compound & system & method & remark & adsorption energy (negative if bound) [eV] \\
\hline
SiPh(OMe)3 adsorbed on Si(100)-(2×1), with one Cl on each dimer atom & coverage 0.42 per nm², intact & RPBE-D3//r2SCAN+rVV10 & not checked against measurements & -0.50 \\
HCl adsorbed on α-quartz SiO2(10-10) with 7.6 vicinal silanols per nm² & coverage 0.76 per nm², intact & ωB97M-V//r2SCAN+rVV10 & the same calculation in r2SCAN+rVV10 missed its lab check & -0.30 \\
hexafluorobutadiene adsorbed on fluorinated monoclinic HfO2(001), with 7.6 bridging F per nm² & coverage 0.95 per nm², intact & r2SCAN+rVV10 & not checked against measurements; one of several forms of this termination; the surface is metastable, as it has a lower form; at best metastable, as a reacted form is lower in r2SCAN+rVV10 & -0.89 \\
EtSH adsorbed on hydroxylated α-Al2O3(0001), with 15.3 bridging OH per nm² & coverage 0.73 per nm², intact & RPBE-D3//r2SCAN+rVV10 & not checked against measurements & -0.60 \\